CaRu2O6 [P-31m], (10-11) surface, ending in half a plane of Ca over O, from the bulk band edges by HSE06 -> IP 7.2 eV